DFT results

Crystal; Symmetry; Case; Functional; Result
Cu2ZnAl; Fm-3m, #225; using the Ir2ZnAl cell parameters; r²SCAN; "mean distance to the nearest neighbour 2.594 Å; mean distance from the Cu site to its 8 nearest neighbours 2.594 Å"
V4Pt; C2/m; -; BEEF-vdW; formation energy -0.24 eV/atom
CuAu-ordered GaAlN2; P-4m2; +3.38% shear strain between [100] and [001]; r²SCAN-L; calculated band gap 2.96 eV
GaAsO3; R3m, #160; -; r²SCAN; volume 12.5 Å³/atom